Calculated properties

| Compound | Space group | System | Functional | Remark | Lowest stable charge [e] |
|---|---|---|---|---|---|
| HfZrO4 | P21 | Mg on Hf's site, an ordered alloy | r2SCAN with HSE06 band edges | - | -2 |
| α-Si₃N₄ | - | zirconium incorporated on the silicon sublattice (Zr(Si)), 6c Wyckoff site, 4 N neighbors, mean distance 1.74 Å | DFT-HSE06 | a further charge may be stable; the carriers may be the host's own; a charge may not be stable | -4 |
| 3C-SiC | - | silver incorporated on the silicon sublattice (Ag(Si)) | r2SCAN with HSE06 band edges | - | -1 |
| ferroelectric NbLiO₃ | R3c | zinc incorporated on the niobium sublattice (Zn(Nb)) | DFT-HSE06 | a charge may not be stable; a further charge may be stable | -3 |
| β-Ga₂O₃ | - | boron incorporated on the gallium sublattice (B(Ga)), Wyckoff position 4i, 4-fold coordinated by O, average bond length 1.85 Å | DFT-HSE06 | - | 0.00 |
| monoclinic HfO2 | P21/c | W on Hf's site | DFT-HSE06 | a charge may not be stable; a further charge may be stable | -2 |
| 2H-MoS₂ | - | strontium incorporated on the molybdenum sublattice (Sr(Mo)) | DFT-HSE06 | a further charge may be stable; a lower state may be missing; the carriers may be the host's own | -2 |
| Al₇ScN₈ | Cm | tin incorporated on the aluminum sublattice (Sn(Al)), ordered-alloy cell, site 2a, N coordination number 4, mean interatomic distance to these N atoms 1.91 Å | DD-RSH-CAM | a charge may not be stable; a further charge may be stable; this method missed its lab check | -3 |